Computed values

| compound | space group | system | theory | remark | result |
|---|---|---|---|---|---|
| NbBr5 | Pnma | - | rev-vdW-DF2 | - | d_min(Br-Nb) 2.435 Å |
| V_O near the a-Al₂O₃/a-SiO₂ interface | - | 2.6 Å into the amorphous Al2O3 from interface 1, total charge +1, reaction: H in the O vacancy → the vacancy + H on a nearby anion | HSE06 + transition-state theory with a kT/h prefactor | one path at one site in one model; not checked against measurements | log10(kf/s⁻¹) with zero-point energy correction at 125 °C -31.3; log10(kf/s⁻¹) with zero-point energy correction at 400 °C -13.0 |
| α-quartz SiO2 | P3221 | interstitial Cu, net spin 1 μB at charge 0 and 0 μB at charge -1, in a metastable form at charge 0 | HISS | one charge is never the lowest (negative U); such values missed their lab check | reorganisation energy λ for q = 0, starting at the q = -1 equilibrium geometry 1.21 eV; Huang–Rhys S of the final charge state 0 after a vertical transition at the geometry of charge state -1 39; effective mode energy in charge state 0, one-dimensional 0/-1 configuration coordinate 24 meV; reorganisation energy λ for q = -1, starting at the q = 0 equilibrium geometry 1.32 eV; Huang–Rhys S of the final charge state -1 after a vertical transition at the geometry of charge state 0 46; effective mode energy in charge state -1, one-dimensional 0/-1 configuration coordinate 23 meV |
| Co_3 cluster supported on a WSe₂ monolayer | - | lowest-energy flat-lying configuration | r2SCAN+rVV10 | - | min. d(Co–Co), intracluster 2.20 Å; minimum distance to surface Se atoms 2.32 Å; qB(cluster) 0.46 e; Hirshfeld-partitioned net spin moment on the supported cluster 5.5 Bohr magnetons; adhesion energy relative to the free cluster frozen in its supported geometry (positive = bound) 1.81 eV |
| amorphous In-Ga-Zn-O (In:Ga:Zn = 1:1:4) | - | Ga atom (bonded to 5 O; 3.54 Å from the defect) at interstitial H (charge -1; as H on metal; nearest metals Ga at 1.6 Å, In at 2.2 Å, Zn at 2.5 Å, In at 3.4 Å and Ga at 3.5 Å) | r2SCAN | not checked against measurements; a learned potential made the glass; usually not the lowest form at this charge; includes a lasting rearrangement of the glass; without the cell's charged background, about 0.2 eV higher per unit of positive charge; with the core hole its sign may differ | Ga 1s binding energy shift in the initial-state approximation, relative to the Ga mean in the pristine film -0.02 eV; initial-state chemical shift of the Ga 1s XPS binding energy from the same atom's defect-free value 0.01 eV |
| activated complex in the gas-phase abstraction reaction of SnCl₂ with atomic hydrogen that yields SnCl and HCl | - | on the S = 1/2 spin surface | ωB97X-D3(BJ) | - | r_Sn–Cl (breaking bond) 2.62 Å; Mayer bond index of the breaking Sn···Cl bond 0.59; distance between the H and Cl atoms of the bond being made 1.65 Å; H–Cl Mayer bond order (forming bond) 0.42 |
| Re(0001) with 1.0 F per nm² on its terrace | - | etch step *ReF4 + *F → ReF5(g) (the Re is an adatom, and takes F from the terrace), 1.05 nm² cell | r2SCAN+rVV10 | not checked against measurements; the open-shell product is less sure | reaction energy to the separated products 4.24 eV; E_des of the gaseous product 3.64 eV; desorption energy of the gas-phase product from its most stable adsorbed configuration found 4.01 eV |
| EtCOOH adsorbed on Ru(0001), with a full layer of H in fcc hollows | - | undissociated, 0.99 molecules/nm² | r2SCAN+rVV10 | not checked against measurements | adsorption energy, negative when adsorption is favourable -0.47 eV |
| CH₃N(CH)CH₃* → N(CH₃)₂* + CH* on Al-terminated Al₃Ti(110) | - | - | harmonic transition-state theory on rev-vdW-DF2 | this method missed its lab check on barriers | log10(kf/s⁻¹) at 200 °C 7.9; log10(kf/s⁻¹) at 300 °C 8.9; log10(kf/s⁻¹) at 400 °C 9.6; log10 kb (s⁻¹ per site, unit coverages) at 300 °C 0.8 |
| bond scission of adsorbed CH₃CHCH that gives CH₃CCH* and H* on copper (111) | - | - | rev-vdW-DF2 | - | length of the breaking C-H bond in the transition state 1.56 Å; TS imaginary mode frequency with a frozen slab (absolute value) 926 cm⁻¹; net Bader charge on the adsorbate in the activated complex -0.63 e; ZPE(TS) − ZPE(reactant state) -0.18 eV |
| nitrogen substituting for oxygen in amorphous indium gallium oxide with In:Ga = 1:2 | - | EF at CBM, vs. ½N₂ and ½O₂, original O-site coordination: 1 Ga (1.78 Å) + 2 In (2.05, 2.12 Å) | r2SCAN | a learned potential made the glass; not checked against measurements, and a related check on crystals missed; a single hole may be bound too weakly; one site in one model | E_form, charge state 0 4.64 eV |
| hydroxylated α-Al₂O₃(0001) surface with 15.3 bridging OH groups per nm² | - | C atom (in C5HF6O2, which has no bond to the surface; bonded to O and 2 C; one of 2 alike) of reacted hexafluoroacetylacetone (enol) (split into C5HF6O2 (with no bond to the surface) and H (on O)), areal coverage of 0.73 per square nanometer | PBEsol ΔSCF on r2SCAN+rVV10 geometries | its lab check passed, but had no case like this; other products may be lower; less sure, as electrons probably drifted into a level that the hole pulls down | C 1s XPS binding energy referred to the vacuum level of the surface before adsorption and calibrated to a single measured peak 291.52 eV |